Relaxed structures from a DFT study of a Si vacancy near the interface of SiO2 on Si0.5Ge0.5(001) strained to Si

They can include metastable forms and reference structures, such as a clean host or a free molecule. Learned potentials proposed many of the starting structures, and made any amorphous part.

A periodic cell (Ge44H6O69Si88, charge -2), relaxed in HSE06:
207
Lattice="10.8886 0 0 0 10.8886 0 0.5626 0.159 30.5215" pbc="T T T"
O 2.902 8.143 0.16
O 8.403 2.659 0.289
Si 1.733 7.071 0.632
Si 1.362 1.213 0.744
Si 4.447 4.155 0.666
Si 3.972 9.298 0.673
Si 7.313 1.531 0.808
Si 7.554 7.337 0.82
Si 9.193 9.097 0.793
Si 9.47 3.771 0.886
Si 2.85 5.394 1.909
Ge 0.192 8.22 2.021
Ge 5.661 8.214 1.99
Si 2.84 10.844 2.05
Ge 5.752 2.79 2.092
Si 8.352 5.481 2.058
Ge 0.143 2.615 2.2
Si 8.312 10.806 2.151
Ge 4.247 1.371 3.401
Si 1.577 4.07 3.42
Ge 4.239 6.759 3.365
Si 7.054 4.147 3.53
Ge 9.752 6.787 3.481
Si 1.559 9.527 3.504
Si 6.916 9.544 3.529
Ge 9.659 1.245 3.59
Si 2.923 2.757 4.827
Si 2.951 8.168 4.846
Si 8.339 8.188 4.844
Si 8.359 2.734 4.896
Ge 0.23 5.387 4.886
Ge 5.593 5.435 4.886
Ge 5.564 10.885 4.925
Ge 0.191 10.795 4.963
Ge 1.607 1.356 6.264
Ge 6.997 1.372 6.309
Si 9.719 4.038 6.268
Si 4.223 4.078 6.279
Ge 1.595 6.814 6.284
Ge 7.017 6.813 6.283
Si 4.275 9.48 6.346
Si 9.661 9.483 6.308
Si 8.373 5.382 7.625
Ge 0.217 2.742 7.687
Ge 5.61 2.767 7.703
Si 2.933 5.444 7.694
Ge 10.977 8.097 7.715
Si 2.866 10.806 7.682
Si 8.348 10.846 7.703
Ge 5.81 8.27 7.829
Ge 4.233 1.308 9.045
Ge 9.681 1.365 9.085
Si 1.551 4.129 9.07
Si 7.007 4.126 9.074
Ge 4.288 6.844 9.103
Ge 9.317 6.963 9.131
Si 1.459 9.513 9.069
Si 7.435 9.43 9.359
Ge 10.913 5.474 10.39
Si 2.849 8.22 10.447
Si 2.899 2.746 10.462
Si 8.302 2.758 10.473
Ge 5.745 5.535 10.544
Ge 10.887 10.732 10.536
Ge 5.677 10.802 10.46
Si 9.078 9.308 11.521
Ge 7.329 7.069 11.741
Ge 1.521 1.313 11.803
Si 4.237 4.143 11.827
Ge 1.459 6.816 11.806
Ge 6.875 1.441 11.896
Si 9.641 4.096 11.87
Si 4.188 9.559 11.852
Ge 10.741 8.171 13.022
Ge 5.627 8.193 13.135
Si 8.162 10.777 13.133
Ge 11.056 2.721 13.206
Si 2.863 5.441 13.202
Si 8.28 5.432 13.252
Si 2.83 10.87 13.287
Ge 5.494 2.83 13.364
Ge 9.582 1.228 14.431
Si 1.339 9.426 14.436
Si 1.566 4.079 14.592
Ge 4.239 6.869 14.567
Si 6.84 9.55 14.649
Si 6.984 4.155 14.706
Ge 9.605 6.787 14.701
Ge 4.12 1.39 14.794
Si 10.891 10.71 15.811
Si 8.324 2.629 15.889
Si 2.716 8.164 15.874
Ge 11.094 5.386 16.022
Si 8.212 8.233 16.03
Ge 5.775 5.715 16.079
Si 2.978 3.004 16.17
Ge 5.554 10.882 16.17
O 1.036 0.826 16.594
Si 10.028 3.596 17.151
Si 4.195 4.605 17.311
Si 1.793 6.568 17.327
Si 3.893 9.576 17.312
Si 9.382 9.743 17.305
Si 7.279 1.16 17.376
Si 0.755 2.005 17.661
O 2.241 2.662 17.655
Ge 6.898 7.189 17.739
O 3.037 5.643 17.872
O 8.375 10.925 17.882
H 2.995 10.502 18.056
H 9.596 3.991 18.506
O 4.979 3.971 18.603
O 9.963 8.959 18.64
O 6.799 2.026 18.686
O 1.075 7.197 18.656
Si 5.279 8.542 18.846
O 11.188 1.286 19.044
Si 6.294 3.412 19.338
O 7.51 4.49 19.414
O 9.567 6.421 19.447
Si 10.61 7.671 19.377
Si 7.981 6.044 19.618
O 5.863 9.847 19.697
O 4.74 7.528 20.042
Si 10.909 1.264 20.616
O 5.823 3.108 20.846
O 11.037 8.15 20.871
O 9.325 1.199 21.002
O 0.654 2.608 21.223
O 7.747 6.329 21.228
Si 5.62 10.404 21.193
O 0.686 10.79 21.21
O 4.636 0.789 21.292
O 3.249 2.966 21.539
Si 4.574 7.675 21.641
Si 4.715 2.346 21.72
Si 10.925 9.441 21.825
O 7.033 10.881 21.795
O 1.595 4.968 21.937
O 3.056 7.267 22.02
Si 8.582 0.245 22.087
Si 1.779 3.349 22.093
O 4.932 9.206 22.051
O 9.347 9.71 22.096
O 5.545 6.701 22.486
Si 7.039 6.123 22.666
Si 2.338 6.081 22.841
O 6.993 4.566 23.137
O 5.232 2.53 23.247
O 0.776 9.162 23.227
O 8.717 0.921 23.542
O 1.531 2.837 23.603
O 3.474 5.257 23.644
O 1.341 6.711 23.938
O 7.756 6.953 23.867
Si 6.218 3.5 24.085
H 1.981 3.257 24.339
Si 0.679 8.097 24.429
O 10.041 7.795 24.781
O 7.227 2.563 24.927
Si 8.109 1.21 24.998
O 5.346 4.339 25.161
Si 3.94 5.115 25.17
Si 8.612 7.232 25.209
O 7.209 10.82 25.465
O 1.41 8.683 25.726
O 2.766 4.216 25.845
O 4.092 6.567 25.841
O 9.358 1.47 25.991
O 8.787 5.839 26.029
O 7.959 8.371 26.168
O 5.454 8.84 26.246
H 2.874 10.62 26.406
Si 6.899 9.565 26.452
O 0.809 2.673 26.697
Si 4.567 7.66 26.937
Si 2.165 9.448 26.931
Si 10.189 2.233 27.144
Si 2.079 3.561 27.154
O 9.404 3.62 27.477
Si 9.028 5.204 27.502
O 3.251 8.386 27.54
O 3.189 2.632 27.859
O 5.362 4.158 27.935
O 5.434 6.837 28.037
O 1.087 9.941 28.03
O 6.941 10.177 27.953
O 1.664 4.761 28.132
O 10.249 6.031 28.199
O 10.353 1.159 28.349
O 5.429 1.458 28.295
O 7.653 5.385 28.322
Si 4.634 2.839 28.554
Si 6.073 5.459 28.618
Si 6.199 0.234 29.046
Si 0.623 5.53 29.1
Si 11.047 10.761 29.078
O 9.963 9.747 29.727
O 1.453 6.709 29.821
H 7.827 7.257 29.909
O 5.139 10.212 29.858
O 7.289 0.918 30.006
O 4.477 3.167 30.125
O 10.913 4.476 30.144
O 5.817 5.388 30.215
O 1.024 0.364 30.334
H 2.565 2.271 30.31

A periodic cell (Ge44H6O69Si88, charge -2), relaxed in HSE06:
207
Lattice="10.8886 0 0 0 10.8886 0 0.5626 0.159 30.5215" pbc="T T T"
O 2.903 8.183 0.173
O 8.4 2.704 0.299
Si 1.737 7.108 0.648
Si 4.458 4.195 0.683
Si 3.971 9.342 0.684
Si 1.367 1.268 0.757
Si 7.313 1.577 0.825
Si 7.571 7.404 0.833
Si 9.212 9.165 0.836
Si 9.468 3.813 0.899
Si 2.859 5.437 1.931
Ge 0.205 8.262 2.044
Ge 5.669 8.268 1.999
Ge 5.763 2.843 2.119
Si 8.359 5.538 2.063
Si 2.837 10.892 2.061
Ge 0.133 2.652 2.221
Si 8.318 10.877 2.194
Ge 4.245 1.419 3.408
Si 1.571 4.112 3.434
Ge 4.259 6.813 3.383
Si 7.063 4.219 3.547
Ge 9.755 6.833 3.5
Si 1.554 9.581 3.525
Si 6.919 9.595 3.545
Ge 9.645 1.336 3.653
Si 2.922 2.803 4.835
Ge 5.57 0.057 4.927
Ge 0.224 5.431 4.907
Ge 5.613 5.497 4.924
Si 2.963 8.224 4.851
Si 8.343 8.238 4.861
Si 8.366 2.864 4.96
Ge 0.168 10.839 4.989
Ge 1.581 1.417 6.263
Ge 6.998 1.449 6.297
Si 4.229 4.123 6.285
Ge 1.62 6.848 6.271
Ge 7.038 6.888 6.336
Si 4.267 9.55 6.343
Si 9.641 9.52 6.348
Si 9.703 4.187 6.382
Ge 0.196 2.783 7.704
Ge 5.625 2.832 7.71
Si 2.926 5.462 7.699
Ge 0.174 8.167 7.696
Si 2.865 10.882 7.666
Si 8.305 10.919 7.697
Si 8.398 5.579 7.809
Ge 5.743 8.307 7.823
Ge 4.187 1.405 9.027
Ge 9.681 1.372 9.091
Si 1.575 4.118 9.082
Si 7.033 4.166 9.107
Ge 4.265 6.86 9.112
Si 1.508 9.572 9.064
Ge 9.654 7.054 9.338
Si 7.181 9.631 9.312
Si 2.861 2.736 10.466
Si 8.307 2.757 10.485
Ge 11.04 5.405 10.466
Ge 5.706 5.524 10.538
Si 2.832 8.217 10.462
Ge 10.794 10.619 10.507
Ge 5.533 10.921 10.453
Si 8.823 8.868 11.107
Ge 1.46 1.246 11.77
Si 4.236 4.098 11.843
Ge 6.894 1.402 11.889
Si 9.655 4.073 11.884
Ge 1.519 6.794 11.886
Ge 7.196 7.012 11.858
Si 4.156 9.566 11.854
Si 8.135 10.531 12.9
Ge 10.684 8.14 12.955
Ge 11.026 2.645 13.209
Si 2.886 5.379 13.237
Ge 5.546 8.191 13.186
Si 8.312 5.414 13.276
Si 2.78 10.833 13.285
Ge 5.51 2.779 13.358
Ge 9.549 1.022 14.275
Si 1.318 9.332 14.402
Si 1.554 4.011 14.594
Ge 4.238 6.793 14.611
Si 6.862 9.514 14.623
Si 6.999 4.099 14.688
Ge 9.653 6.759 14.714
Ge 4.109 1.344 14.776
Si 8.333 2.484 15.755
Si 10.874 10.621 15.769
Si 2.697 8.1 15.872
Ge 11.082 5.311 16.037
Si 8.212 8.182 16.014
Ge 5.802 5.649 16.1
Ge 5.553 10.832 16.142
Si 2.976 2.949 16.166
O 0.999 0.78 16.528
Si 9.993 3.482 17.067
Si 7.285 1.112 17.332
Si 4.196 4.548 17.318
Si 1.786 6.504 17.333
Si 3.886 9.529 17.285
Si 9.375 9.693 17.29
Si 0.735 1.935 17.624
O 2.224 2.584 17.635
Ge 6.9 7.16 17.741
O 3.041 5.59 17.874
O 8.371 10.879 17.865
H 2.996 10.473 18.017
H 9.435 3.849 18.385
O 6.834 2.023 18.622
O 4.972 3.925 18.621
O 9.96 8.911 18.626
O 1.08 7.149 18.662
Si 5.27 8.516 18.837
O 11.186 1.222 19.017
Si 6.31 3.375 19.324
O 7.506 4.472 19.425
O 9.576 6.373 19.444
Si 10.612 7.63 19.372
Si 7.986 6.023 19.621
O 5.846 9.827 19.688
O 4.728 7.506 20.035
Si 10.926 1.229 20.594
O 5.866 3.031 20.832
O 11.03 8.121 20.866
O 9.345 1.181 20.997
O 0.693 2.572 21.184
O 7.758 6.327 21.231
Si 5.624 10.377 21.189
O 0.699 10.757 21.196
O 4.633 0.755 21.316
O 3.281 2.964 21.519
Si 4.571 7.65 21.635
Si 4.735 2.317 21.716
Si 10.93 9.415 21.817
O 7.045 10.858 21.772
O 1.603 4.941 21.935
O 3.052 7.249 22.021
Si 8.591 0.231 22.078
Si 1.803 3.321 22.068
O 4.948 9.174 22.051
O 9.357 9.697 22.098
O 5.54 6.668 22.473
Si 7.042 6.116 22.664
Si 2.334 6.061 22.841
O 7.007 4.557 23.13
O 5.243 2.525 23.244
O 0.786 9.14 23.219
O 8.713 0.914 23.533
O 1.559 2.795 23.576
O 3.472 5.25 23.652
O 1.328 6.689 23.934
O 7.736 6.952 23.875
Si 6.227 3.499 24.08
H 1.996 3.225 24.314
Si 0.673 8.081 24.423
O 10.029 7.795 24.766
O 7.237 2.568 24.925
Si 8.125 1.22 24.993
O 5.358 4.341 25.156
Si 3.955 5.125 25.174
Si 8.602 7.24 25.21
O 7.23 10.835 25.482
O 1.396 8.663 25.727
O 4.121 6.583 25.832
O 2.786 4.237 25.867
O 9.383 1.499 25.972
O 8.783 5.852 26.039
O 7.959 8.382 26.175
O 5.457 8.871 26.261
H 2.85 10.617 26.386
Si 6.909 9.584 26.467
O 0.821 2.704 26.709
Si 4.574 7.679 26.935
Si 2.151 9.444 26.923
Si 10.199 2.258 27.139
Si 2.092 3.588 27.172
O 9.407 3.639 27.482
Si 9.033 5.223 27.513
O 3.247 8.391 27.532
O 3.196 2.658 27.889
O 5.369 4.189 27.947
O 5.441 6.864 28.041
O 1.075 9.942 28.024
O 6.952 10.2 27.97
O 1.675 4.789 28.151
O 10.257 6.051 28.205
O 10.356 1.179 28.339
O 5.447 1.491 28.304
O 7.663 5.412 28.342
Si 4.648 2.868 28.571
Si 6.081 5.491 28.629
Si 6.209 0.264 29.058
Si 0.631 5.559 29.112
Si 11.068 10.796 29.076
O 1.454 6.741 29.84
O 9.988 9.81 29.771
H 7.856 7.329 29.918
O 5.139 10.25 29.867
O 7.291 0.946 30.031
O 4.509 3.193 30.144
O 10.921 4.508 30.16
O 5.82 5.43 30.227
O 1.087 0.426 30.289
H 2.573 2.377 30.376

A periodic cell (Ge44H6O69Si88, charge -3, net moment 1 μB), relaxed in HSE06:
207
Lattice="10.8886 0 0 0 10.8886 0 0.5626 0.159 30.5215" pbc="T T T"
O 2.88 8.175 0.163
O 8.379 2.693 0.287
Si 1.714 7.102 0.644
Si 4.427 4.181 0.681
Si 3.95 9.332 0.681
Si 1.344 1.253 0.752
Si 7.292 1.566 0.817
Si 7.534 7.383 0.818
Si 9.174 9.141 0.803
Si 9.448 3.801 0.894
Si 2.829 5.424 1.924
Ge 0.164 8.252 2.023
Ge 5.641 8.251 1.995
Ge 5.734 2.824 2.107
Si 8.331 5.524 2.052
Si 2.816 10.883 2.055
Ge 0.112 2.64 2.215
Si 8.294 10.851 2.168
Ge 4.22 1.407 3.409
Si 1.545 4.102 3.434
Ge 4.222 6.799 3.375
Si 7.034 4.2 3.533
Ge 9.726 6.821 3.491
Si 1.507 9.575 3.502
Si 6.896 9.582 3.535
Ge 9.618 1.306 3.628
Si 2.893 2.79 4.837
Si 2.9 8.209 4.822
Ge 5.545 0.039 4.924
Si 8.336 2.828 4.93
Ge 0.192 5.417 4.906
Ge 5.58 5.478 4.906
Si 8.318 8.227 4.855
Ge 0.142 10.832 4.988
Ge 1.549 1.414 6.275
Ge 6.978 1.432 6.294
Si 4.202 4.112 6.283
Ge 1.577 6.845 6.276
Ge 7.003 6.866 6.311
Si 4.191 9.539 6.302
Si 9.615 9.51 6.347
Si 9.671 4.137 6.351
Ge 0.151 2.765 7.725
Ge 5.6 2.815 7.705
Si 2.888 5.449 7.695
Ge 0.148 8.178 7.717
Ge 5.643 8.276 7.747
Si 2.828 10.87 7.674
Si 8.288 10.909 7.704
Si 8.367 5.526 7.754
Ge 4.153 1.407 9.031
Ge 9.689 1.315 9.139
Si 1.533 4.128 9.095
Si 7.017 4.142 9.097
Ge 4.229 6.84 9.109
Si 1.474 9.587 9.107
Si 7.046 9.589 9.201
Ge 9.582 7.001 9.27
Ge 5.52 10.929 10.444
Si 8.311 2.748 10.481
Si 2.844 2.753 10.475
Ge 5.675 5.493 10.525
Ge 11.02 5.452 10.485
Si 2.825 8.221 10.468
Ge 10.759 10.553 10.639
Si 8.604 8.756 10.871
Ge 1.481 1.245 11.763
Si 4.226 4.093 11.843
Ge 7.15 6.972 11.823
Ge 6.932 1.364 11.888
Si 9.663 4.074 11.884
Ge 1.488 6.854 11.923
Si 4.16 9.573 11.858
Si 8.231 10.491 12.865
Ge 10.725 8.345 12.986
Ge 11.05 2.648 13.21
Si 2.884 5.4 13.235
Ge 5.571 8.207 13.184
Ge 5.547 2.785 13.345
Si 8.357 5.457 13.267
Si 2.809 10.853 13.304
Ge 9.571 1.023 14.283
Si 1.417 9.328 14.478
Si 1.57 4.023 14.601
Ge 4.263 6.805 14.61
Si 6.919 9.527 14.6
Si 7.044 4.119 14.671
Ge 9.726 6.829 14.681
Ge 4.152 1.361 14.78
Si 8.379 2.516 15.764
Si 10.925 10.632 15.775
Si 2.782 8.116 15.936
Ge 11.112 5.35 16.036
Si 8.249 8.19 16.009
Ge 5.829 5.65 16.089
Ge 5.614 10.849 16.13
Si 3 2.958 16.17
O 1.013 0.812 16.552
Si 10.026 3.531 17.082
Si 7.334 1.13 17.329
Si 4.225 4.553 17.316
Si 3.969 9.558 17.317
Si 9.413 9.703 17.284
Si 1.828 6.511 17.352
Si 0.755 1.974 17.636
O 2.253 2.605 17.652
Ge 6.932 7.162 17.733
O 3.073 5.585 17.902
O 8.421 10.898 17.87
H 3.068 10.502 18.041
H 9.48 3.891 18.407
O 6.872 2.019 18.639
O 5.008 3.925 18.618
O 9.99 8.914 18.63
O 1.111 7.142 18.69
Si 5.333 8.529 18.856
O 11.202 1.255 19.033
Si 6.341 3.375 19.323
O 7.534 4.472 19.447
Si 10.636 7.634 19.375
O 9.598 6.38 19.469
Si 8.005 6.029 19.618
O 5.93 9.818 19.736
O 4.764 7.522 20.053
Si 10.927 1.246 20.6
O 5.881 3.034 20.834
O 11.047 8.13 20.876
O 9.345 1.195 21.009
O 0.685 2.586 21.212
O 7.762 6.334 21.234
Si 5.647 10.385 21.215
O 0.697 10.774 21.208
O 4.642 0.757 21.311
O 3.285 2.966 21.504
Si 4.59 7.664 21.645
Si 4.741 2.322 21.702
Si 10.93 9.426 21.816
O 7.043 10.893 21.838
O 1.615 4.951 21.933
O 3.068 7.262 22.026
Si 8.601 0.244 22.092
Si 1.814 3.331 22.069
O 4.957 9.188 22.077
O 9.354 9.703 22.093
O 5.549 6.68 22.495
Si 7.051 6.121 22.663
Si 2.344 6.073 22.835
O 7.01 4.563 23.137
O 5.233 2.535 23.238
O 0.774 9.155 23.228
O 8.752 0.916 23.552
O 1.588 2.811 23.583
O 3.476 5.256 23.65
O 1.335 6.7 23.927
O 7.753 6.955 23.874
Si 6.222 3.501 24.075
H 2.032 3.248 24.313
Si 0.678 8.088 24.424
O 10.042 7.788 24.791
O 7.231 2.56 24.915
Si 8.122 1.215 24.994
O 5.354 4.339 25.157
Si 3.951 5.123 25.172
Si 8.606 7.238 25.215
O 7.22 10.828 25.468
O 1.411 8.671 25.723
O 4.108 6.579 25.836
O 2.777 4.236 25.857
O 9.361 1.489 25.996
O 8.771 5.848 26.042
O 7.958 8.383 26.174
O 5.454 8.859 26.248
H 2.857 10.624 26.397
Si 6.9 9.58 26.459
O 0.804 2.702 26.694
Si 4.569 7.675 26.935
Si 2.154 9.45 26.927
Si 10.189 2.255 27.147
Si 2.074 3.586 27.16
O 9.398 3.637 27.485
Si 9.018 5.218 27.516
O 3.249 8.395 27.535
O 3.176 2.652 27.872
O 5.347 4.181 27.94
O 5.435 6.857 28.038
O 1.072 9.944 28.02
O 6.931 10.199 27.958
O 1.652 4.787 28.134
O 10.238 6.051 28.206
O 10.359 1.181 28.347
O 5.419 1.481 28.294
O 7.644 5.394 28.337
Si 4.623 2.86 28.564
Si 6.062 5.478 28.629
Si 6.186 0.257 29.052
Si 0.613 5.551 29.11
Si 11.051 10.781 29.077
O 9.957 9.786 29.733
O 1.44 6.732 29.827
H 7.807 7.31 29.904
O 5.121 10.238 29.858
O 7.272 0.947 30.011
O 4.473 3.186 30.132
O 10.902 4.494 30.148
O 5.795 5.414 30.222
O 1.052 0.39 30.31
H 2.529 2.342 30.334

A periodic cell (Ge44H6O69Si88, charge -4), relaxed in HSE06:
207
Lattice="10.8886 0 0 0 10.8886 0 0.5626 0.159 30.5215" pbc="T T T"
O 2.875 8.153 0.151
O 8.376 2.667 0.279
Si 1.71 7.082 0.647
Si 4.42 4.161 0.683
Si 3.945 9.308 0.682
Si 1.34 1.231 0.754
Si 7.288 1.543 0.819
Si 7.523 7.354 0.809
Si 9.163 9.109 0.787
Si 9.441 3.777 0.895
Si 2.824 5.402 1.923
Si 8.32 5.497 2.047
Ge 0.15 8.229 2.014
Ge 5.636 8.224 1.993
Ge 5.726 2.799 2.106
Si 2.808 10.856 2.057
Ge 0.109 2.617 2.215
Si 8.288 10.816 2.157
Ge 4.217 1.377 3.413
Si 1.544 4.079 3.436
Ge 4.22 6.772 3.377
Si 7.031 4.171 3.532
Ge 9.716 6.795 3.488
Si 1.494 9.544 3.499
Si 6.892 9.553 3.537
Ge 9.616 1.261 3.615
Si 2.892 2.766 4.839
Si 2.888 8.181 4.815
Si 8.328 2.776 4.911
Ge 0.191 5.394 4.906
Ge 5.587 5.459 4.912
Si 8.31 8.197 4.861
Ge 5.539 10.899 4.933
Ge 0.132 10.793 4.995
Ge 1.549 1.379 6.271
Ge 6.989 1.389 6.308
Si 4.204 4.088 6.283
Si 9.661 4.084 6.319
Ge 1.566 6.835 6.282
Ge 7.002 6.843 6.333
Si 4.187 9.491 6.299
Si 9.606 9.475 6.362
Ge 0.155 2.741 7.711
Ge 5.603 2.784 7.705
Si 2.895 5.441 7.688
Si 8.403 5.482 7.729
Ge 10.963 8.085 7.748
Si 2.832 10.835 7.671
Si 8.231 10.812 7.739
Ge 5.692 8.314 7.776
Ge 4.184 1.351 9.04
Ge 9.637 1.31 9.094
Si 1.548 4.102 9.082
Si 7.01 4.141 9.081
Ge 4.26 6.831 9.091
Si 1.459 9.523 9.07
Ge 9.411 7.013 9.336
Si 7.207 9.408 9.344
Ge 10.974 5.425 10.401
Ge 5.59 10.853 10.41
Si 2.884 2.748 10.457
Si 8.301 2.75 10.475
Ge 5.714 5.519 10.547
Si 2.841 8.209 10.452
Ge 10.872 10.69 10.565
Si 9.133 9.097 11.389
Ge 7.319 7.1 11.632
Ge 1.517 1.303 11.788
Si 4.24 4.108 11.824
Ge 1.486 6.791 11.84
Si 4.178 9.572 11.845
Ge 6.909 1.376 11.877
Si 9.664 4.078 11.87
Ge 10.806 8.211 13.04
Si 8.251 10.67 13.025
Ge 5.642 8.195 13.098
Ge 11.059 2.695 13.219
Si 2.897 5.418 13.211
Si 8.296 5.467 13.192
Ge 5.545 2.802 13.337
Si 2.832 10.87 13.287
Ge 9.577 1.169 14.399
Si 1.398 9.4 14.47
Si 1.58 4.063 14.595
Ge 4.271 6.87 14.553
Si 6.89 9.543 14.597
Si 7.033 4.154 14.663
Ge 9.649 6.785 14.668
Ge 4.153 1.384 14.778
Si 10.913 10.685 15.799
Si 8.353 2.614 15.86
Si 2.771 8.153 15.904
Ge 11.112 5.384 16.024
Si 8.24 8.218 15.999
Ge 5.805 5.696 16.05
Ge 5.606 10.871 16.137
Si 3.002 2.987 16.163
O 1.042 0.805 16.607
Si 10.048 3.586 17.136
Si 4.221 4.595 17.291
Si 1.824 6.553 17.33
Si 3.957 9.577 17.312
Si 9.401 9.727 17.286
Si 7.316 1.151 17.356
Si 0.772 2.002 17.647
O 2.265 2.64 17.659
Ge 6.924 7.173 17.717
O 3.066 5.622 17.886
O 8.407 10.916 17.887
H 3.067 10.504 18.069
H 9.611 3.958 18.5
O 5.011 3.965 18.592
O 9.978 8.939 18.637
O 6.834 2.009 18.688
O 1.105 7.172 18.679
Si 5.328 8.534 18.838
O 11.209 1.297 19.052
Si 6.323 3.399 19.319
O 7.537 4.477 19.438
Si 10.63 7.655 19.366
O 9.59 6.403 19.471
Si 7.996 6.04 19.604
O 5.925 9.823 19.726
O 4.765 7.53 20.048
Si 10.912 1.266 20.61
O 5.836 3.097 20.834
O 11.047 8.143 20.871
O 9.327 1.201 21.006
O 0.648 2.602 21.25
O 7.752 6.331 21.227
Si 5.636 10.398 21.196
O 0.682 10.791 21.217
O 4.641 0.78 21.282
O 3.254 2.958 21.526
Si 4.588 7.679 21.636
Si 4.724 2.34 21.695
Si 10.92 9.435 21.811
O 7.029 10.9 21.835
O 1.605 4.964 21.935
O 3.067 7.27 22.021
Si 8.587 0.245 22.086
Si 1.79 3.344 22.09
O 4.937 9.209 22.065
O 9.34 9.704 22.085
O 5.548 6.706 22.499
Si 7.045 6.127 22.657
Si 2.344 6.084 22.832
O 6.993 4.571 23.138
O 5.228 2.53 23.232
O 0.76 9.165 23.226
O 8.742 0.912 23.548
O 1.562 2.842 23.609
O 3.475 5.261 23.645
O 1.337 6.712 23.924
O 7.76 6.954 23.866
Si 6.213 3.499 24.071
H 2.007 3.279 24.338
Si 0.676 8.097 24.422
O 10.043 7.789 24.794
O 7.225 2.559 24.907
Si 8.111 1.21 24.991
O 5.339 4.327 25.155
Si 3.94 5.117 25.17
Si 8.607 7.235 25.212
O 7.207 10.823 25.461
O 1.418 8.681 25.713
O 2.758 4.233 25.846
O 4.1 6.571 25.836
O 9.353 1.479 25.987
O 8.772 5.843 26.035
O 7.954 8.38 26.166
O 5.449 8.845 26.242
H 2.869 10.62 26.404
Si 6.893 9.573 26.456
O 0.798 2.689 26.686
Si 4.565 7.664 26.937
Si 2.157 9.449 26.929
Si 10.182 2.243 27.143
Si 2.067 3.574 27.155
O 9.39 3.626 27.468
Si 9.015 5.209 27.511
O 3.245 8.386 27.532
O 3.177 2.639 27.848
O 5.344 4.166 27.929
O 5.431 6.842 28.032
O 1.066 9.942 28.009
O 6.924 10.189 27.951
O 1.646 4.77 28.13
O 10.238 6.036 28.196
O 10.349 1.166 28.336
O 5.411 1.464 28.287
O 7.637 5.381 28.321
Si 4.619 2.846 28.558
Si 6.057 5.461 28.628
Si 6.177 0.242 29.055
Si 0.607 5.533 29.113
Si 11.04 10.767 29.076
O 9.946 9.764 29.712
O 1.437 6.712 29.82
O 5.112 10.217 29.85
H 7.792 7.287 29.893
O 7.268 0.932 30.002
O 4.461 3.176 30.12
O 10.887 4.469 30.135
O 5.792 5.391 30.215
O 1.039 0.377 30.303
H 2.529 2.306 30.324
